First-principles data

At the GGA-PBEsol level, the band of the antisymmetric C-H stretch of CH3 bonded to Si (6 modes per cell) at the reacting site after the step SiMe3(NMe2) → SiMe3* + NMe2* on clean (100) face of germanium with p(2×2)-ordered buckled dimers (1.3 nm² cell) (remark: not checked against measurements; the product may have lower forms) shows an infrared band strength per cell for out-of-plane polarisation of 6.3 km/mol.
According to GGA-PBEsol, the band of the umbrella of CH3 bonded to Pt (2 modes per cell) at the reacting site after the step Pt(MeCp)Me3 → Pt(MeCp)Me2* + Me* on bare (111)-oriented Ir (1.0 nm² cell) (remark: not checked against measurements; other bonds also changed, which the equation doesn't show; the product may have lower forms) has an infrared band strength per cell for out-of-plane polarisation of 4.3 km/mol.
At the r2SCAN+rVV10 level, the band of the bend of OH bonded to Si (mixed with the Si-O stretch of OH bonded to Si; bend of OH bonded to B; the highest in wavenumber of 3 such; 2 modes per cell) at the reacting site before the step B-O-H* + HfCl4 → B-O-HfCl3* + HCl (earlier: BCl3 binds at O-H and loses Cl as HCl, then H2O replaces the grafted group's Cl with OH, releasing HCl (twice)) on α-cristobalite SiO<sub>2</sub>(101) with a single-silanol density of 4.9 nm⁻² (1.6 nm² cell) (remark: not checked against measurements) shows an infrared band strength per cell for out-of-plane polarisation of 32 km/mol.
At the GGA-PBEsol level, the band of the wag of GeH2 bonded to two Ge (one mode per cell) at the reacting site after the step Ge2H6(g) → Ge2H5* + H* (at neighbouring atoms of two dimers in one row (bare Si and bare Ge)) on pristine Si(001)(2×1) (2.4 nm² cell) (remark: not checked against measurements; the product may have lower forms) shows an infrared band strength per cell for out-of-plane polarisation of 40 km/mol.
At the GGA-PBEsol level, the band of the O-H stretch of weakly hydrogen-bonded OH bonded to Al (one mode per cell) at the reacting site after the step O-H* + HfCl4 → O-HfCl3* + HCl on AlN(10-10) with all Al on-top sites singly occupied by OH and all N on-top sites by H (0.9 nm² cell) (remark: not checked against measurements; the product may have lower forms) shows an infrared band strength per cell for out-of-plane polarisation of 17 km/mol.
At the rev-vdW-DF2 level, the band of the rock of CH3 bonded to Si (the highest in wavenumber of 3 such; 3 modes per cell) at the reacting site after the step SiMe3(NMe2) → SiMe3* + NMe2* on clean GaN(10-10) (1.0 nm² cell) (remark: not checked against measurements; the product may have lower forms) shows an infrared band strength per cell for out-of-plane polarisation of 44 km/mol.
According to GGA-PBEsol, the band of the skeletal bend at B bonded to two F and two Rh (mixed with the antisymmetric Rh-B stretch of B bonded to two F and two Rh; the lower in wavenumber of 2 such; one mode per cell) at the reacting site before the step F* + BF2* → BF3 (earlier: BF3 dissociates at its bond to F) on bare (111)-oriented Rh (1.0 nm² cell) (remark: not checked against measurements) has an infrared band strength per cell for out-of-plane polarisation of 0.4 km/mol.
According to r2SCAN+rVV10, the band of the symmetric Mo-F stretch of F bonded to Mo (one mode per cell) at the reacting site after the step O-MoF5* + H2O → O-MoF4(OH)* + HF (earlier: MoF6 binds at O-H and loses F as HF) on hydroxylated (-111)-oriented monoclinic HfO<sub>2</sub> surface with 2.3 × 10¹⁴ terminal and 2.3 × 10¹⁴ bridging OH per cm² (1.3 nm² cell) (remark: not checked against measurements; other bonds also changed, which the equation doesn't show; the product may have lower forms) has an infrared band strength per cell for out-of-plane polarisation of 81 km/mol.
According to r2SCAN+rVV10, the band of the bend of OH bonded to Al (one mode per cell) at the reacting site before the step O-H* + SiMe3(NMe2) → O-SiMe3* + HNMe2 on hydroxylated α-Al2O3(1-102), with 4.1 terminal OH and 4.1 bridging OH per nm² (1.2 nm² cell) (remark: not checked against measurements) has an infrared band strength per cell for out-of-plane polarisation of 17 km/mol.
According to GGA-PBEsol, the band of the bend of OH bonded to Si (7 modes per cell) at the reacting site before the step O-H* + Hf(NMe2)4 → O-Hf(NMe2)3* + HNMe2 on 4H-SiC(0001), with one OH on each top Si atom (1.0 nm² cell) (remark: not checked against measurements; an idealized termination) has an infrared band strength per cell for out-of-plane polarisation of 210 km/mol.
According to r2SCAN+rVV10, the band of the antisymmetric C-H stretch of CH2 bonded to C and Si (one mode per cell) at the reacting site after the step N-H* + Si(nPr)(OMe)3 → N-Si(nPr)(OMe)2* + MeOH on (0001) face of beta-Si<sub>3</sub>N<sub>4</sub> carrying 6.0 NH<sub>2</sub> sites and 6.0 NH sites per nm² (1.5 nm² cell) (remark: not checked against measurements; the product may have lower forms) has an infrared band strength per cell for out-of-plane polarisation of 6.4 km/mol.
According to GGA-PBEsol, the band of the C-H stretch of CH3 bonded to N (the higher in wavenumber of 2 such; 2 modes per cell) at the reacting site before the step NMe2* + H* → HNMe2 (earlier: HNMe2 dissociates at a bond to H) on bare Ru(0001) (1.0 nm² cell) (remark: not checked against measurements) has an infrared band strength per cell for out-of-plane polarisation of 36 km/mol.
At the GGA-PBEsol level, the band of the antisymmetric C-H stretch of CH3 bonded to Zn (2 modes per cell) at the reacting site after the step Zn(CH3)2(g) + H* → ZnCH3* + CH4(g) (at a surface P atom; with one H on each dimer) on H-capped In<sub>0.5</sub>Ga<sub>0.5</sub>P(001)-(2×2) (1.3 nm² cell) (remark: not checked against measurements; the product may have lower forms; rough, from few k-points) shows an in-plane IR intensity per cell (x + y) of 8.4 km/mol.
At the r2SCAN+rVV10 level, the band of the bend of CH bonded to two C and Mo (the 5th highest in wavenumber of 6 such; one mode per cell) at the reacting site after the step aniline → NHPh* + H* (aniline dissociates at a bond to H) on bare (110)-oriented Mo (1.1 nm² cell) (remark: not checked against measurements; the product may have lower forms) shows an infrared band strength per cell for out-of-plane polarisation of 4.0 km/mol.
At the GGA-PBEsol level, the band of the As-Si stretch of Si bonded to As and three C (one mode per cell) at the reacting site after the step SiMe3(NMe2) → SiMe3* + NMe2* on bare GaAs(110) (1.4 nm² cell) (remark: not checked against measurements; the product may have lower forms; rough, from few k-points) shows an in-plane IR intensity per cell (x + y) of 13 km/mol.
According to r2SCAN+rVV10, the band of the Ga-O stretch of OH bonded to Ga (the lower in wavenumber of 2 such; one mode per cell) at the reacting site before the step O-H* + O-AlMe2* → (O)2AlMe* + CH4 (earlier: AlMe3 monomer binds at O-H and loses Me as CH4) on amorphous InGaZnO<sub>4</sub> with a surface OH density of 6.9 nm⁻² (1.2 nm² cell) (remark: not checked against measurements; one small patch, and a learned potential made the glass; noisy force constants) has an infrared band strength per cell for out-of-plane polarisation of 8.1 km/mol.
At the GGA-PBEsol level, the band of the bend of CH bonded to two C and Ru (the 5th highest in wavenumber of 6 such; 2 modes per cell) at the reacting site after the step RuCp2 → Ru(C5H5)* + C5H5* on bare Cu(111) (0.9 nm² cell) (remark: not checked against measurements; the product may have lower forms) shows an infrared band strength per cell for out-of-plane polarisation of 0.1 km/mol.
According to rev-vdW-DF2, the band of the rock of CH3 bonded to N (the 2nd highest in wavenumber of 3 such; one mode per cell) at the reacting site after the step SiMe3(NMe2) → SiMe3* + NMe2* on bare (110)-oriented W (1.1 nm² cell) (remark: not checked against measurements; the product may have lower forms) has an infrared band strength per cell for out-of-plane polarisation of 0.0 km/mol.
According to GGA-PBEsol, the band of the antisymmetric Hf-N stretch of N bonded to two C and Hf (mixed with the rock of CH3 bonded to C; one mode per cell) at the reacting site after the step Si-H* + Hf(NEtMe)4 → Si-Hf(NEtMe)3* + HNEtMe on Si0.5Ge0.5(100)-(2×1), with one H on each dimer atom (1.2 nm² cell) (remark: not checked against measurements; one random arrangement of the alloy; the product may have lower forms) has an infrared band strength per cell for out-of-plane polarisation of 0.4 km/mol.